Calculated properties

[r²SCAN] Cu2NiSiO5 (C2/m) (remark: doubtful): net magnetic moment = 0.44 μB/atom
[PET-OMat-S (machine-learned potential)] MoMn2Al (P4/mmm): volume = 12.8 Å³/atom
[GGA-PBEsol] WTi3C4 (I4/mmm), Re substituting for W, 1 of 4 replaced: substitution energy = 0.91 eV
[r²SCAN] MgTiNi (P4/nmm), neutral Mg on the Ni site, vs. pure elements, 24 atoms/cell: formation energy = 1.41 eV
[GGA-PBEsol] wolframite-type ScTaO4, H substituting for O (next to 2 Sc and 1 Ta), 1 of 16 replaced: substitution energy = 5.75 eV
[r²SCAN] Zr2Sn (P63/mmc), Hf substituting for Zr (11-fold site), 1 of 24 replaced: lattice constant a = 5.059 Å, lattice constant c = 5.970 Å, mean distance from the doped site to its 11 nearest neighbours = 3.118 Å, change in volume per atom = -0.159 %
[HSEsol] LiMnF4 (P21/c), (010) surface, 4.6 Å film: calculated band gap = 4.92 eV
[DFT-LDA] (100)-oriented Na2TlPS4 surface (I-42m), t_film = 10.6 Å: electron affinity = 3.30 eV